DFT results

[PBEsol] RuFeRhGa in F-43m: magnetic moment = 1.01 μB per atom
[PBEsol] MgIr2Zn6, (11-20)-oriented film, approximately 7 Å in thickness, {10-10}-oriented in the parent hexagonal frame, cadmium in place of the outermost zinc: mean distance to the nearest neighbour = 2.626 Å, height between the outermost atoms = 6.846 Å, distance from a replaced site to the nearest atom of the rest of the film = 2.752 Å
[PBEsol] orthorhombic Ga in Cmcm, no. 63, (110)-oriented surface, d_slab = 15.7 Å: surface energy = 0.59 J/m²; vs experiment: Ga (Cmce): mean surface energy = 0.767 J/m² (283 to 293 K)
[HSE06] AgCl, (001) film, about 8 Å thick, with Na for the outermost Ag: ionization energy = 5.67 eV